First-principles data

## amorphous WO₃, holes trapped by the film itself
DFT-HSE06 results
remark: this method failed its lab check; a learned potential made the glass
site-to-site standard deviation of the ε(+2/+1) transition level relative to the valence band maximum: 0.32 eV
site-to-site standard deviation of the ε(+1/0) transition level relative to the valence band maximum: 0.10 eV
site-to-site standard deviation of the ε(+2/0) transition level relative to the valence band maximum: 0.19 eV

## amorphous ZrTaCuP (atomic ratio Zr:Ta:Cu:P = 51:19:10:20)
DFT-r2SCAN results
remark: a learned potential made the glass
density d: 8.18 g/cm^3

## amorphous In₁₈Sn₁₁Zn₇.₁Ga₃.₁O₆₀.₈
r²SCAN+rVV10 results
remark: a learned potential made the glass
volumetric mass density: 6.578 g/cm^3
Young's modulus of elasticity: 115.703 GPa
average cation CN: 5.428
avg. bond length: 2.091 angstrom
formation energy E_f: -1.771 eV atom⁻¹

## amorphous GeTeSe (atomic ratio Ge:Te:Se = 48:14:38)
r²SCAN+rVV10 results
remark: a learned potential made the glass; this method failed its lab check; its conductivities tend to be low
diffuson thermal conductivity (Allen-Feldman) at 300 K: 0.186 W m⁻¹ K⁻¹
thermal diffusivity at 300 K: 0.130 mm²/s

## amorphous Hf₂₁.₃Si₇.₃Zr₄.₇O₆₆.₇
r²SCAN+rVV10 results
remark: a learned potential made the glass; this method failed its lab check; its conductivities tend to be low
600 K thermal conductivity by the Allen-Feldman (AF) method: 0.893 W m⁻¹ K⁻¹

## amorphous Hf78Mg22 oxide
r²SCAN+rVV10 results
remark: a learned potential made the glass
glass-limit thermal conductivity at 300 K from Cahill's formula: 0.97 W m⁻¹ K⁻¹
Cahill-Pohl minimum thermal conductivity at high temperature: 1.1 W m⁻¹ K⁻¹
longitudinal acoustic (LA) sound velocity v_LA: 5.05 km s⁻¹
transverse elastic wave velocity: 2.63 km s⁻¹

## amorphous Ge20Si12As5Se63
r²SCAN with HSE06's shift results
remark: a learned potential made the glass; this method failed a lab check: Tauc gap, between like materials
calculated E_Tauc: 1.614 eV

## amorphous Fe55Co24B16Ta5
DFT-r2SCAN results
remark: a learned potential made the glass
harmonic vibrational heat capacity per unit mass at 100 K: 0.210 J g⁻¹ K⁻¹
harmonic vibrational heat capacity per unit mass at 150 K: 0.293 J g⁻¹ K⁻¹
harmonic vibrational heat capacity per unit mass at 200 K: 0.341 J g⁻¹ K⁻¹
harmonic vibrational heat capacity per unit mass at 250 K: 0.371 J g⁻¹ K⁻¹
harmonic vibrational heat capacity per unit mass at 300 K: 0.390 J g⁻¹ K⁻¹
harmonic vibrational heat capacity per unit mass at 400 K: 0.412 J g⁻¹ K⁻¹